{"formula": "NiAl4Pb", "sg": "P4/mmm", "xc": "HSE06", "computed bandgap energy [eV]": 0.00}